{"compound": "pyrite-type palladium diselenide", "system": "Y_Pd, 1 out of 8", "method": "MS0", "substitutional energy [eV]": -2.86}
{"compound": "MgLaSn", "space_group": "P-62m", "system": "Zr substituting for La, 1 in 9", "method": "r2SCAN meta-GGA", "substitutional energy [eV]": 1.47}
{"compound": "MnFeCo2", "space_group": "P4/mmm", "system": "Ru_Fe, 1 out of 8", "method": "r2SCAN meta-GGA", "remark": "doubtful: two programs disagree under PBEsol", "total magnetization of the cell [μ_B]": 72.28}
{"compound": "Pt2PdB (100) surface", "space_group": "Cmcm", "system": "5.1 Å thin film", "method": "DFT-LDA", "remark": "doubtful: it includes the strain energy of another functional's geometry", "surface energy γ [J/m²]": 2.27}